MgHgSi$_2$P$_4$ (102) (I-4, no. 82) was studied in r2SCAN+rVV10, where its E$_{surf}$ equals 0.97 J/m².